Simulation summary

formula	space group	method	result
CuP4S3I	Cmce	r2SCAN+rVV10	bulk modulus K 15 GPa
Sr2CaTi3O9	Pm	r2SCAN	atomic volume 11.7 Å³/atom